compound & symmetry & functional & θ$_D$ from the mean sound velocity [K] \\
\hline
Ca$_3$SnS$_4$ & P4/mmm & DFT-LDA & 402.6 \\
LaY$_2$Cd & P4/mmm & DFT (PBEsol) & 199.8 \\
Li$_3$SbSe$_2$Te$_2$ & Cmm2 & HISS & 117.2 \\
In$_5$AlAs$_6$ & Pmm2 & DFT (PBEsol) & 251.9 \\
HgZn$_3$S$_2$Se$_2$ & Cmm2 & HISS & 265.9 \\
strontium orthosilicate & I4/mmm & DFT (PBEsol) & 575.9 \\
YAgSSe & R$\bar{3}$m & PET-MAD-S 1.6 (machine-learned potential) & 190.5 \\
Al$_5$Bi$_3$Se$_3$ & Pmm2 & SevenNet-l3i5 (machine-learned potential) & 158.1 \\